Ag₂Cu(SO₄)F₂ (space group Cm, monoclinic), start: HSE06 by G₀W₀@HSE06 => G0W0 quasiparticle band gap with an HSE06 starting point 5.43 eV, minimum direct quasiparticle gap within a single spin channel (G_0W_0, HSE06 starting point) 5.43 eV, spin splitting of the conduction band edge (HSE06+G0W0) 0.21 eV, energy separation between spin-up and spin-down valence band maxima from one-shot GW on HSE06 0.00 eV
iron diboride (FeB₂) (space group P6₃/mmc, hexagonal), double counting: fixed, bands: pbesol, kelvin: 600 by PBEsol+DMFT at 600 K with a fixed double counting => magnetic-ion share of the DMFT DOS at the gap edge where that share is smaller (0 if gapless or if a wide band sets the gap) 0.00 %
LiY₄Co₃C₄ (space group Fmmm, orthorhombic), double counting: fixed, bands: r2scan, kelvin: 600 by r2SCAN+DMFT at 600 K with a fixed double counting => magnetic-ion share of the DMFT DOS at the gap edge where that share is smaller (0 if gapless or if a wide band sets the gap) 0.00 %
Co₂CuAl₃ (space group P-3m1, trigonal), double counting: fixed, bands: r2scan, kelvin: 600 by r2SCAN+DMFT at 600 K with a fixed double counting, paramagnetic => E_g (DMFT, paramagnetic) 0.0 eV, effective mass enhancement from dynamical mean-field theory 1.38, Sommerfeld parameter γ per f.u. in dynamical mean-field theory (DMFT) 12.9 mJ/(mol K²), maximum persistent local magnetic moment along one axis in the paramagnetic state (DMFT) 0.24 μB, maximum instantaneous local moment along a single axis (DMFT) 1.29 μB
Mn₂CoZn (space group Pm-3m, cubic) by r2SCAN => E_form -0.17 eV per atom
FeCo3Al4 (space group P4/mmm) by r2SCAN => net magnetic moment μ 0.10 μ_B/atom
BaLaFe₃O₇ (space group Cmm2, orthorhombic) by r2SCAN+U => net magnetic moment μ 0.00 μ_B/atom
MoMnSb2 (space group P-3m1) by r2SCAN+rVV10 => maximum local magnetic moment 3.89 μB, magnetisation μ_0M 0.26 T, absolute value of the spin polarization at E_F 4 %, energy of the lowest non-ferromagnetic order relative to the ferromagnetic state -33 meV per magnetic atom
GeSe₂S (space group Cc, monoclinic), (110) facet by r2SCAN => surface formation energy 0.30 J m⁻²
Ti₃Mo₂Mn₄Al₃C₆ (space group Cmcm, orthorhombic) by r2SCAN => shear modulus G 127 GPa, elastic modulus (E) 301 GPa
Ru₂Cu₄Si (space group R-3m, rhombohedral) by r2SCAN => net magnetic moment μ 0.06 μ_B/atom
NbAs₃O₃ (space group P-1, triclinic), NM calculation by r2SCAN+rVV10 => mass per unit volume 5.14 g/cm3, cohesive energy of the solid 5.02 eV per atom, density of states at the Fermi level 0.108 per eV per atom
NiGeRuO₅ (space group P-1, triclinic) by r2SCAN+U => E_form -1.46 eV per atom
Pt8ReO4(PO4)(SO4)6 (space group P-4) by r2SCAN => shear modulus G 15 GPa, elastic modulus (E) 38 GPa
NbVO₅ (space group P4₂/m, tetragonal) by r2SCAN => V/N 12.4 Å^3/atom
IrCuSi₂ (space group C2/c, monoclinic) by PBEsol => V/N 14.1 Å^3/atom
Y₂AgCuO₄ (space group C2/m, monoclinic) by r2SCAN => mass per unit volume 5.41 g/cm3, energy relative to competing phases 87 meV atom⁻¹, cohesive energy of the solid 5.82 eV per atom
GdIn₃O₆ (space group P2/c, monoclinic) by r2SCAN (remark: the magnetic order is undecided) => net magnetic moment μ 0.00 μ_B/atom
Ti₄RuGe (space group I422, tetragonal) by r2SCAN => E_form -0.42 eV per atom
Ca₃Zr₂As₃ (space group I4/mmm, tetragonal) by r2SCAN => net magnetic moment μ 0.00 μ_B/atom
MgTiNb2 (space group P4/nmm) by r2SCAN => V/N 18.9 Å^3/atom
CuZnV₂O₆ (space group P-1, triclinic) by r2SCAN+U => E_form -1.98 eV per atom
Ag₂BiIO₆ (space group R-3, rhombohedral) by r2SCAN+rVV10 => shear modulus G 37 GPa, elastic modulus (E) 101 GPa
CuZn₂AlTe₄ (space group I-42m, tetragonal) by r2SCAN => net magnetic moment μ 0.00 μ_B/atom